DFT-LDA run on orthorhombic SnTi3N4Cl4 in Cmm2, #35 (remark: doubtful) finished: electron effective mass = 0.62 m0
DFT (PBEsol) run on orthorhombic Na2GeO3 in Cmc21, #36, (001) plane strained biaxially by +1.5% finished: electron effective mass = 0.42 m0
DFT (PBEsol) run on orthorhombic GeSi2 in Imma, #74, pressure: 1.5 GPa (remark: doubtful) finished: electron effective mass = 0.33 m0
DFT (PBE) run on monoclinic Sc2InYN4 in P2/m, #10 finished: electron effective mass = 0.29 m0
r2SCAN meta-GGA run on monoclinic GaAlS3 in Cc, #9, (001) plane strained biaxially by +0.75% finished: electron effective mass = 0.38 m0
optB88-vdW run on cubic BaSrTi2O6 in Fm-3m, #225, applied [001]–[110] shear of +3.38% finished: electron effective mass = 0.57 m0
r2SCAN meta-GGA run on trigonal La2O2Se in P-3m1, #164, (10-10) plane strained biaxially by -0.5% finished: electron effective mass = 0.89 m0
WC run on rhombohedral ScBiO3 in R3c, #161 finished: electron effective mass = 0.70 m0